r2SCAN+rVV10 run on polar orthorhombic (Pca21) HfO2 with uncompensated vacancies on 4.69% of the O sites, stress-free, Hf32O61 cell, uniform polarization reversal through the tetragonal structure (remark: not checked against measurements) finished: switching barrier = 78.7 meV per formula unit, energy of the reversed state relative to the start, with the dopants left in place = 0.0 meV per formula unit, spontaneous polarization (half the charge switched along c) = 56.0 μC/cm²
r²SCAN run on polar orthorhombic ZrO2 (space group 29) with a cation-site Si fraction of 6.25%, fully relaxed, one Zr30Si2O64 SQS, lowest unconstrained polarization switching pathway found for 32 f.u. (remark: not checked against measurements; the path passes a structure below both polar states) finished: switching barrier = 3.9 meV per formula unit
LDA run on wurtzite AlN with Zn on 4.17% of the cation sites and V on 2.08% of the cation sites, stress-free, one quasi-random Al45Zn2VN48 cell, uniform polarization reversal through the layered hexagonal structure (remark: not checked against measurements) finished: switching barrier = 181.1 meV per formula unit, energy of the reversed state relative to the start, with the dopants left in place = 1.3 meV per formula unit, spontaneous polarization (half the charge switched along c) = 135.4 μC/cm²
LDA run on wurtzite AlN with Mg on 8.33% of the cation sites and Ta on 4.17% of the cation sites, stress-free, one quasi-random Al42Mg4Ta2N48 cell, lowest unconstrained path found for polarization reversal in 48 formula units (remark: not checked against measurements) finished: switching barrier = 83.9 meV per formula unit
LDA run on Pca2₁ HfO2 with 3.12% Ba on cation sites, compensated by vacancies on 1.56% of O sites, ε = +2% (biaxial), (001) film, Hf31BaO63 SQS supercell, uniform P reversal, oxygen moving across the cation planes via a Pbcm structure (remark: not checked against measurements) finished: switching barrier = 153.9 meV per formula unit, energy of the reversed state relative to the start, with the dopants left in place = -0.1 meV per formula unit, spontaneous polarization (half the charge switched along c) = 66.2 μC/cm²
PBEsol run on wurtzite Al0.75Sc0.25N co-doped with Be on 4.17% of cation sites and O on 4.17% of anion sites, cell relaxed to zero stress, single Al34Sc12Be2N46O2 SQS, all units switched together via the layered hexagonal phase (remark: not checked against measurements) finished: switching barrier = 88.5 meV per formula unit, energy of the reversed state relative to the start, with the dopants left in place = 5.5 meV per formula unit, spontaneous polarization (half the charge switched along c) = 113.4 μC/cm²
LDA run on polar orthorhombic (Pca21) ZrO2, stress-free, uniform polarization reversal with oxygen crossing the cation planes, through Pbcm (remark: not checked against measurements) finished: switching barrier = 130.7 meV per formula unit, spontaneous polarization (half the charge switched along c) = 66.1 μC/cm²
r2SCAN+rVV10 run on ZrO2 with molybdenum on 6.25% of its cation sites and charge-compensating vacancies on 3.12% of its cation sites, in the polar orthorhombic Pca2_1 phase, stress-free, single Zr29Mo2O64 special quasirandom structure, collective polarization reversal through the nonpolar tetragonal intermediate (remark: not checked against measurements) finished: switching barrier = 32.9 meV per formula unit, energy of the reversed state relative to the start, with the dopants left in place = 5.4 meV per formula unit, spontaneous polarization (half the charge switched along c) = 52.7 μC/cm²
PBEsol run on wurtzite-structure GaN with 33.3% of its cation sites occupied by Sc, (0001) layer under equibiaxial strain of -1%, one Ga32Sc16N48 special quasi-random cell, domain-wall-free polarity inversion through the h-BN-like layered structure (remark: not checked against measurements) finished: switching barrier = 359.6 meV per formula unit, energy of the reversed state relative to the start, with the dopants left in place = 0.5 meV per formula unit
PBEsol run on wurtzite AlN with Zn on 8.33% of the cation sites and Si on 8.33% of the cation sites, (0001) film at -2% biaxial strain, one quasi-random Al40Zn4Si4N48 cell, lowest unconstrained path found for polarization reversal in 48 formula units (remark: not checked against measurements) finished: switching barrier = 91.9 meV per formula unit
r²SCAN run on Hf0.5Zr0.5O2 in the polar orthorhombic Pca2_1 structure with Al replacing 6.25% of the cations and O vacancies on 1.56% (compensating) and 3.12% (uncompensated) of the O sites, fully relaxed, one Hf15Zr15Al2O61 SQS, uniform shift-across (SA) switching path through Pbcm, O passing through the cation planes (remark: not checked against measurements) finished: switching barrier = 154.6 meV per formula unit, energy of the reversed state relative to the start, with the dopants left in place = 34.5 meV per formula unit, spontaneous polarization (half the charge switched along c) = 72.7 μC/cm²
HSE06 on r2SCAN+rVV10 geometries run on polar orthorhombic (Pca21) ZrO2 with Y on 6.25% of the cation sites and Ta on 6.25% of the cation sites, uniform switching through the tetragonal structure, (001) film, ε_biax = +2%, one quasirandom Zr28Y2Ta2O64 cell (remark: not checked against measurements; the saddle didn't fully converge; the path passes a structure below both polar states; the band's highest image may be no saddle; the tetragonal structure is no minimum here, so the path may pass by others) finished: switching barrier = 26.7 meV per formula unit
HSE06 on r2SCAN+rVV10 geometries run on wurtzite GaN with Ca on 16.7% of the cation sites and Zr on 16.7% of the cation sites, stress-free, one quasi-random Ga32Ca8Zr8N48 cell, uniform polarization reversal through the layered hexagonal structure (remark: not checked against measurements) finished: switching barrier = 244.5 meV per formula unit
r²SCAN run on charge-compensated Al/Gd co-doped polar orthorhombic ZrO2 (Pca2_1) with Al on 3.12% and Gd on 3.12% of cation sites and vacancies on 1.56% of O sites, stress-free, single Zr30AlGdO63 special quasirandom structure, collective polarization reversal through the nonpolar tetragonal intermediate (remark: not checked against measurements) finished: switching barrier = 25.8 meV per formula unit, energy of the reversed state relative to the start, with the dopants left in place = 9.2 meV per formula unit, spontaneous polarization (half the charge switched along c) = 41.6 μC/cm²
LDA run on wurtzite-structure Al0.75Sc0.25N with 16.7% of its cation sites occupied by Ga, (0001) film, -3% biaxial strain, one Al28Sc12Ga8N48 SQS, lowest-barrier unconstrained switching path found, 48 f.u. (remark: not checked against measurements) finished: switching barrier = 93.8 meV per formula unit
r2SCAN+rVV10 run on ZrO2 in the polar orthorhombic Pca2_1 structure with Si replacing 6.25% of the cations, the dopants filling adjacent (001) cation planes of the polar phase in turn, Zr30Si2O64 cell at zero stress, coherent polarization reversal along the Pbcm pathway, O ions moving across the cation planes (remark: not checked against measurements) finished: switching barrier = 148.4 meV per formula unit, energy of the reversed state relative to the start, with the dopants left in place = 0.0 meV per formula unit, spontaneous polarization (half the charge switched along c) = 73.0 μC/cm²
r²SCAN run on wurtzite-structure GaN with 50% of its cation sites occupied by Sc, (0001) layer under equibiaxial strain of -3%, one Ga24Sc24N48 special quasi-random cell, domain-wall-free polarity inversion through the h-BN-like layered structure (remark: not checked against measurements) finished: switching barrier = 380.4 meV per formula unit, energy of the reversed state relative to the start, with the dopants left in place = 0.8 meV per formula unit
LDA run on Pca2₁ ZrO2 with 6.25% Gd on cation sites, compensated by vacancies on 1.56% of O sites, ε = +1% (biaxial), (111) film, Zr30Gd2O63 SQS supercell, uniform P reversal, oxygen moving across the cation planes via a Pbcm structure (remark: not checked against measurements) finished: switching barrier = 154.2 meV per formula unit, energy of the reversed state relative to the start, with the dopants left in place = 7.5 meV per formula unit, spontaneous polarization (half the charge switched along c) = 69.3 μC/cm²
PBEsol run on wurtzite GaN with Y on 16.7% of the cation sites, (0001) film at +3% biaxial strain, one quasi-random Ga40Y8N48 cell, uniform polarization reversal through the layered hexagonal structure (remark: not checked against measurements) finished: switching barrier = 297.6 meV per formula unit, energy of the reversed state relative to the start, with the dopants left in place = 0.1 meV per formula unit
HSE06 on r2SCAN+rVV10 geometries run on wurtzite Al0.67Sc0.33N with In on 12.5% of the cation sites, stress-free, one quasi-random Al26Sc16In6N48 cell, lowest unconstrained path found for polarization reversal in 48 formula units (remark: not checked against measurements) finished: switching barrier = 74.3 meV per formula unit
r²SCAN run on wurtzite GaN with Sc on 41.7% of the cation sites, with the dopants confined to every second basal plane, stress-free, Ga28Sc20N48 cell, lowest unconstrained path found for polarization reversal in 48 formula units (remark: not checked against measurements) finished: switching barrier = 71.3 meV per formula unit
PBEsol run on polar orthorhombic Hf0.5Zr0.5O2 (space group 29) with a cation-site Ce fraction of 6.25%, uniform switching through the tetragonal structure, (001) film, ε_biax = -2%, one quasirandom Hf15Zr15Ce2O64 cell (remark: not checked against measurements) finished: switching barrier = 45.9 meV per formula unit, energy of the reversed state relative to the start, with the dopants left in place = 2.6 meV per formula unit, spontaneous polarization (half the charge switched along c) = 57.4 μC/cm²
LDA run on wurtzite-structure ZnO with 16.7% of its cation sites occupied by Mg, (0001) film, -1% biaxial strain, one Zn40Mg8O48 SQS, lowest-barrier unconstrained switching path found, 48 f.u. (remark: not checked against measurements) finished: switching barrier = 67.4 meV per formula unit
r2SCAN+rVV10 run on Pca2₁ ZrO2 with 3.12% Ca on cation sites, compensated by vacancies on 1.56% of O sites, uniform switching with polar-spacer interchange, (111) film, ε_biax = -2%, one quasirandom Zr31CaO63 cell (remark: not checked against measurements) finished: switching barrier = 39.7 meV per formula unit, energy of the reversed state relative to the start, with the dopants left in place = 28.3 meV per formula unit, spontaneous polarization (half the charge switched along c) = 52.0 μC/cm², spontaneous polarization (normal to the film) = 31.0 μC/cm²